Computed values

FeScF6 [R-3]
functional: r²SCAN+U
K/μ: 0.55
longitudinal acoustic velocity: 4.19 km/s
transverse elastic wave velocity vt: 3.05 km/s
Debye-averaged speed of sound: 3.30 km/s
ΘD: 407 K
κph,min: 0.99 W m-1 K-1